Computed values

## bare Ta(110), N atom (in C6H18N3Si; bonded to 2 C and Si, and to Ta of the surface; one of 2 alike) of reacted SiH(NMe2)3 (split into C6H18N3Si (on Ta) and H (on Ta)), coverage 0.81 per nm²
r2SCAN+rVV10 results
remark: other products may be lower
shortest bond length N-C: 1.48 Å
longest bond length N-C: 1.49 Å
bond length N-Si: 1.87 Å
bond length N-Ta (to the surface): 2.28 Å
height above the adsorbate-free surface's top heavy atom: 2.6 Å